Computed values

a-Si3N4 with 4.3 NH2/nm² and 4.3 NH/nm², reaction Mo(MeCp)(CO)2(NO) → Mo(MeCp)(CO)(NO)* + CO (Mo(MeCp)(CO)2(NO) = dicarbonyl(methylcyclopentadienyl)(nitrosyl)molybdenum) at a full inhibitor layer of acetic acid (bound by AcOH + NH2* → C2H3O2* + NH3; 4.3 per nm²), less one molecule per cell,, surface cell area 1.16 nm² by HSE06-D3(BJ)//r²SCAN+rVV10 (remark: not checked against measurements; its edge-sharing tetrahedra may be unusually reactive; one patch of a glass that a learned potential made; the slab has a lower form) -> transition-state level, with the zero of energy at the separated reactants 1.09 eV, transition-state energy relative to the adsorbed state 1.99 eV, inhibitor-induced shift in transition-state energy (inhibited minus uninhibited surface, each at its best site) 0.82 eV, energy of the adsorbed products relative to the separated reactants 0.45 eV, reaction energy between isolated reactants and isolated products 0.61 eV
Si(111), with one H on each top Si atom, etch step H2O2(g) → H2O (near the surface, with no covalent bond to it) + O (on its neighbour Si and the site's own Si), with the surface's Si-Si (the named bond) parted (the first reaction of H2O2 near the Si-Si back bond of (*Si)3SiH), 1.15 nm² cell by r²SCAN+rVV10 (remark: not checked against measurements) -> ΔE_ads before reaction (negative if bound) -0.20 eV, reaction energy relative to the separated reactants -4.57 eV
amorphous InZnO_x (In/Zn = 1/5), O atom (bonded to 1 In and 3 Zn at 1.92 to 2.09 Å), no defects, quench #1 by r²SCAN with semicore states (remark: such values missed their lab check; a learned potential made the glass) -> ¹⁷O quadrupole coupling C_Q (eQV_zz/h) 2.04 MHz
reaction Ru(Cp)* + H* → Ru* + CpH* on Ru(10-11) by harmonic transition-state theory on rev-vdW-DF2 (remark: this method missed its lab check on barriers; the path may rise further; only an estimate, as no saddle converged) -> log10 of the forward reaction rate per site in s⁻¹ at unit coverages and 200 °C -12.1, log10 of the forward reaction rate per site in s⁻¹ at unit coverages and 300 °C -8.0, log10 of the forward reaction rate per site in s⁻¹ at unit coverages and 400 °C -5.1, 300 °C reverse rate constant per site at unit coverages, log10(k/s⁻¹) -2.6
AlMe2Cl adsorbed on a free monolayer of MoS2, molecularly adsorbed at 0.72 per nm² by r²SCAN+rVV10 -> surface deformation energy 0.01 eV, deformation energy of the adsorbate 0.15 eV, adsorbate-slab interaction energy, excluding deformation energies -0.73 eV, ΔE_c,nl on adsorption (nonlocal dispersion term) -0.35 eV
pristine CoSi2(111) terminated by a complete Si–Co–Si triple layer, O atom (bonded to O, and to Si of the surface; one of 2 alike) of intact adsorbed O2, adsorbate coverage of 0.91 per nm² by PBEsol ΔSCF on r²SCAN+rVV10 geometries (remark: its lab check passed, but had no case like this; at best metastable, as a reacted form is lower; a bond of the surface opens) -> O 1s BE (vs. E_F, one-point calibration to experiment) 530.90 eV
amorphous SiO2 surface at a coverage of 4.1 OH per nm², Si atom (in C2H8NOSi; bonded to H, O and N, and to O of the surface) of the adsorbed product of the step O-SiH(NMe2)2* + H2O → O-SiH(NMe2)(OH)* + HNMe2 (earlier: SiH(NMe2)3 binds at O-H and loses NMe2 as HNMe2), adsorbate coverage of 0.69 per nm² by r²SCAN ΔSCF on r²SCAN+rVV10 geometries (remark: not checked against measurements; one small patch, and a learned potential made the glass; the surface is metastable, as it has a lower form; the product may have lower forms) -> core-level Si 2p3/2 binding-energy shift (relative to Si bonded to H and 3 N in gaseous SiH(NMe2)3) 1.36 eV, initial-state part of the Si 2p3/2 shift (relative to Si bonded to H and 3 N in gaseous SiH(NMe2)3) 1.52 eV, final-state (screening) part of the Si 2p3/2 shift (relative to Si bonded to H and 3 N in gaseous SiH(NMe2)3) -0.16 eV
clean monoclinic ZrO2(-111) substrate after HF adsorption, molecularly adsorbed at 0.75 per nm² by r²SCAN+rVV10 (remark: at best metastable, as a reacted form is lower in r2SCAN+rVV10) -> surface deformation energy 0.25 eV, deformation energy of the adsorbate 0.12 eV, adsorbate-slab interaction energy, excluding deformation energies -0.80 eV, ΔE_c,nl on adsorption (nonlocal dispersion term) -0.10 eV, change in zero-point energy upon adsorption 0.07 eV, harmonic wavenumber of the highest-frequency adsorbate mode 2722 1/cm
single-atom S adsorbate on free-standing puckered GeS monolayer by HSE06 hybrid DFT (remark: an unsure charge correction; a charge is only barely stable; such values missed their lab check) -> (+1/+2) defect level above the top of the valence band -0.19 eV, (+1/+2) defect level below the bottom of the conduction band 2.65 eV, charge-state transition energy E(+2/+1) on the absolute vacuum scale -5.78 eV
dissociation of adsorbed CHOH into adsorbed HCO and H on Mo(110) by rev-vdW-DF2 (remark: this method missed its lab check) -> intrinsic activation energy of the surface step, from the adsorbed reactant 0.65 eV
TiC(100)-supported Co_6 cluster (bare support), most stable horizontal arrangement by r²SCAN+rVV10 -> shortest Co-Co distance in the cluster 2.22 angstrom, nearest-neighbour distance to surface C 1.87 angstrom, Q_Bader of the cluster 0.62 e, net spin magnetization of the cluster by Hirshfeld partitioning 11.8 μ_B, adhesion energy of the cluster to the support, without cluster relaxation energy (positive = attractive) 12.69 eV
PCl3 adsorption complex on clean Co(0001), molecularly adsorbed at 1.19 per nm² by r²SCAN+rVV10 (remark: this method missed its lab check; at best metastable, as a reacted form is lower in r2SCAN+rVV10) -> ΔE_ads (negative means binding) -1.83 eV
reaction C2H5* → C2H4* + H* on hexagonal MoSi2(10-11) by non-spin-polarized r²SCAN+rVV10//rev-vdW-DF2 in VASP (remark: the same calculation in rev-vdW-DF2 missed its lab check; these minima needn't be the lowest) -> ΔE‡_fwd relative to the local minimum adjoining the TS on the reactant side 1.060 eV, intrinsic reverse barrier from the local minimum adjoining the transition state on the product side 0.172 eV
a-InGaZnO4 (low density, 5.53 g/cc), Ga atom (bonded to 5 O; to 4 O without the defect; 2.60 Å from the defect) at interstitial H (charge -1; as a hydroxyl; nearest metals Ga at 2.6 Å, Ga at 2.7 Å, Zn at 2.8 Å, In at 2.9 Å and In at 3.0 Å) by r2SCAN meta-GGA (remark: not checked against measurements; a learned potential made the glass; metals trap two of the electrons, and in HSE06 such forms are almost never as stable as charge +1; includes a lasting rearrangement of the glass; without the cell's charged background, about 0.2 eV higher per unit of positive charge; with the core hole its sign may differ) -> initial-state gallium 1s core-electron binding energy minus its mean value in the film without defects -0.39 eV, initial-state Ga 1s core-level shift (CLS) from the same atom's binding energy in the pristine structure -0.41 eV
reactant complex of the gas-phase protolysis WH2Cp2 + HI → WH2CpI + CpH, total electron spin 0 by PW6B95-D3(BJ)//ωB97X-D3(BJ) (remark: not checked against measurements) -> enthalpy relative to the separated reactants at 298 K -32.5 kJ/mol
glassy HfO2, reaction Hf-O + H2 → Hf-H + H-O of one molecule with one Hf-O bond, lowest obtained in a survey of bonds of the same type by r²SCAN+rVV10 (remark: barely checked against measurements; a learned potential made the glass; probably about 0.2 eV too low, to judge by coupled cluster on molecules; the search is unsure in glasses with a metal; the attacked bond doesn't fully break; a higher saddle may lie on the way) -> saddle-point energy (isolated molecule + pristine glass taken as zero) 0.60 eV